First-principles data

| formula | space group | case | theory | lattice parameter along the a axis [Å] | b lattice parameter [Å] | c [Å] | density [g/cm3] | average nearest-neighbor distance [Å] |
|---|---|---|---|---|---|---|---|---|
| BiNb₂TaO₁₀ | Cm | under 8 GPa | r2SCAN meta-GGA | 7.582 | 7.406 | 7.351 | 6.878 | 1.914 |